hexagonal CaPd2Ga3 in P6/mmm
functional: TM
volume: 17.3 Å³ per atom

monoclinic Ge3S5Se in Cm
functional: r2SCAN+D3(BJ)
lowest optical phonon at the zone centre (negative if imaginary): 75.39 cm⁻¹

alpha-NaFeO2-type SrHfN2, (0001)-plane biaxial strain: -1%
functional: SCAN
volume: 13.9 Å³ per atom

rhombohedral Hf3ZrN3 in R3m
functional: r2SCAN
remark: without LO-TO splitting
highest zone-center phonon: 554 cm⁻¹